DFT results

Formula & Case & Theory & Remark & Result \\
\hline
non-crystalline In–Ga–Zn oxide with [In]:[Ga]:[Zn] = 3:1:1 & In atom (bonded to 5 O and 1 H; to 6 O without the defect; 2.10 Å from the defect) at an O vacancy holding one H (charge -1; as H on metal; the missing O was bonded to 2 In and 2 Zn; nearest metals Zn at 1.8 Å, Zn at 1.9 Å, In at 2.1 Å, In at 2.6 Å and Zn at 3.7 Å) & DFT-r2SCAN & such values missed their lab check, which had only other elements; a learned potential made the glass; it may ionize in a larger cell; metals trap two of the electrons, and in HSE06 such forms are almost never as stable as charge +1 & ¹¹⁵In NMR quadrupolar coupling parameter C_Q -180 MHz; quadrupolar asymmetry parameter ηQ 0.65 \\
non-crystalline In–Ga–Zn oxide with [In]:[Ga]:[Zn] = 2:3:1 & In atom (bonded to 5 O; 3.14 Å from the defect) at an O vacancy (charge +2; the missing O was bonded to 1 In and 2 Ga; nearest metals Ga at 2.2 Å, In at 2.2 Å, Ga at 2.8 Å, Zn at 3.0 Å and In at 3.1 Å) & HSE06 on r²SCAN geometries & such values missed their lab check, which had only other elements; a learned potential made the glass; the sign means little, as η is near 1 & ¹¹⁵In NMR quadrupolar coupling parameter C_Q -165 MHz \\
In-Ga-O in the amorphous phase (In:Ga at. ratio 3:1) & In atom (bonded to 6 O; 3.66 Å from the defect) at interstitial H (charge +1; as a hydroxyl; nearest metals Ga at 2.5 Å, In at 2.6 Å, In at 2.9 Å, In at 3.0 Å and In at 3.1 Å) & HSE06 on r²SCAN geometries & such values missed their lab check, which had only other elements; a learned potential made the glass; the sign means little, as η is near 1 & ¹¹⁵In NMR quadrupolar coupling parameter C_Q -353 MHz \\
In-Zn-O in the amorphous phase (In:Zn at. ratio 5:1) & In atom (bonded to 6 O; 3.73 Å from the defect) at interstitial H (charge -1; as H on metal; nearest metals In at 1.9 Å, In at 1.9 Å, In at 3.2 Å, In at 3.2 Å and In at 3.5 Å) & LAK on r²SCAN geometries & such values missed their lab check, which had only other elements; a learned potential made the glass; usually not the lowest form at this charge; includes a lasting rearrangement of the glass & ¹¹⁵In NMR quadrupolar coupling parameter C_Q -220 MHz \\
non-crystalline In–Ga–Zn oxide with [In]:[Ga]:[Zn] = 3:2:1 & In atom (bonded to 5 O; 3.75 Å from the defect) at an O vacancy holding one H (charge +1; as H on metal; the missing O was bonded to 4 In; nearest metals In at 2.0 Å, In at 2.2 Å, In at 2.2 Å, In at 2.3 Å and Ga at 3.3 Å) & HSE06 on r²SCAN geometries & such values missed their lab check, which had only other elements; a learned potential made the glass & ¹¹⁵In NMR quadrupolar coupling parameter C_Q 270 MHz \\
non-crystalline In–Ga–Zn oxide with [In]:[Ga]:[Zn] = 10:1:1 & In atom (bonded to 6 O; 3.64 Å from the defect) at interstitial H (charge +1; as a hydroxyl; nearest metals Ga at 2.4 Å, In at 2.6 Å, In at 2.8 Å, In at 2.9 Å and Zn at 3.2 Å) & DFT-r2SCAN & such values missed their lab check, which had only other elements; a learned potential made the glass; includes a lasting rearrangement of the glass & ¹¹⁵In NMR quadrupolar coupling parameter C_Q -133 MHz; quadrupolar asymmetry parameter ηQ 0.47 \\
amorphous form of In2O3 & In atom (with a share of the trapped electrons; neighbours O at 2.12, 2.15 and 2.22 Å; nearest metal In at 2.82 Å; 1.8 Å from the defect) at an O vacancy with one H 2.6 Å away (charge -1; as H on metal; the missing O was bonded to 4 In; the metals nearest to the vacant site are In at 1.8 Å, In at 2.1 Å, In at 2.3 Å, In at 3.0 Å and In at 3.9 Å) & DFT-r2SCAN & such values missed their lab check, which had only other elements; a learned potential made the glass; it may ionize in a larger cell; metals trap two of the electrons, and in HSE06 such forms are almost never as stable as charge +1 & ¹¹⁵In NMR quadrupolar coupling parameter C_Q -270 MHz; quadrupolar asymmetry parameter ηQ 0.29 \\
In-Zn-O in the amorphous phase (In:Zn at. ratio 2:1) & In atom (bonded to 6 O at 2.03 to 2.59 Å), quenched sample no. 4, free of defects & HSE06 on r²SCAN geometries & such values missed their lab check, which had only other elements; a learned potential made the glass & ¹¹⁵In NMR quadrupolar coupling parameter C_Q -369 MHz \\
In-Ga-O in the amorphous phase (In:Ga at. ratio 2:1) & In atom (with a share of the trapped electrons; neighbours O at 2.21, 2.25, 2.31, 2.35 and 2.40 Å; nearest metal In at 2.84 Å; 5.91 Å from the defect) at interstitial H (charge -1; as a hydroxyl; nearest metals In at 2.5 Å, In at 2.6 Å, In at 2.7 Å, Ga at 2.8 Å and Ga at 3.1 Å) & LAK on r²SCAN geometries & such values missed their lab check, which had only other elements; a learned potential made the glass; metals trap two of the electrons, and in HSE06 such forms are almost never as stable as charge +1; includes a lasting rearrangement of the glass & ¹¹⁵In NMR quadrupolar coupling parameter C_Q -246 MHz; quadrupolar asymmetry parameter ηQ 0.18 \\
non-crystalline In–Ga–Zn oxide with [In]:[Ga]:[Zn] = 2:1:3 & In atom (bonded to 6 O at 2.07 to 2.48 Å), quenched sample no. 5, free of defects & DFT-r2SCAN & such values missed their lab check, which had only other elements; a learned potential made the glass & ¹¹⁵In NMR quadrupolar coupling parameter C_Q 181 MHz; quadrupolar asymmetry parameter ηQ 0.36 \\
In-Zn-O in the amorphous phase (In:Zn at. ratio 1:3) & In atom (bonded to 5 O; 3.63 Å from the defect) at an O vacancy holding two H (charge +2; as one H on metal and a hydroxyl; the missing O was bonded to 3 In and 1 Zn; nearest metals Zn at 1.7 Å, In at 2.0 Å, In at 2.6 Å, In at 3.0 Å and In at 3.6 Å) & HSE06 on r²SCAN geometries & such values missed their lab check, which had only other elements; a learned potential made the glass & ¹¹⁵In NMR quadrupolar coupling parameter C_Q -268 MHz \\
amorphous In-Zn oxide (In:Zn = 1:2) & In atom (bonded to 6 O; 3.25 Å from the defect) at an O vacancy (charge +2; the missing O was bonded to 2 In and 2 Zn; nearest metals Zn at 2.2 Å, Zn at 2.7 Å, In at 2.8 Å, In at 3.0 Å and Zn at 3.1 Å) & HSE06 on r²SCAN geometries & such values missed their lab check, which had only other elements; a learned potential made the glass & ¹¹⁵In NMR quadrupolar coupling parameter C_Q 295 MHz \\
In-Ga-O in the amorphous phase (In:Ga at. ratio 1:2) & In atom (bonded to 6 O; to 5 O without the defect; 3.19 Å from the defect) at an O vacancy holding one H (charge +1; as H on metal; the missing O was bonded to 3 Ga; nearest metals Ga at 1.7 Å, Ga at 1.9 Å, Ga at 2.2 Å, In at 3.2 Å and Ga at 3.7 Å) & DFT-r2SCAN & such values missed their lab check, which had only other elements; a learned potential made the glass; includes a lasting rearrangement of the glass; the sign means little, as η is near 1 & ¹¹⁵In NMR quadrupolar coupling parameter C_Q 292 MHz; quadrupolar asymmetry parameter ηQ 0.96 \\